{"formula": "gallium nitride", "case": "W interstitial, charge +1, spin 1/2, about Cs symmetry, nucleus: Ga with 4 N at 1.89 to 1.98 Å and 1 W at 2.71 Å, 2.71 Å from the atom with the most spin", "xc": "r2SCAN on HSE06 geometries", "remark": "the isotropic part lacks core polarization; in a test radical the isotropic part was over 25% off the all-electron value", "A_iso(⁶⁹Ga) [MHz]": -18.4, "⁶⁹Ga anisotropic hyperfine parameter b (A∥ = a + 2b) [MHz]": 2.45}